Simulation summary

4H-SiC, Sr incorporated on the Si sublattice (Sr_{Si}), substitutional site 2a, coordination number 4 with C ligands, mean bond length at the site 1.88 Å / DFT-r2SCAN / minimum Sr–C interatomic distance in charge state -1 2.29 angstrom / displacement of Sr from the lattice site in charge state -1 0.19 angstrom / minimum Sr–C interatomic distance in charge state -2 2.32 angstrom / displacement of Sr from the lattice site in charge state -2 0.03 angstrom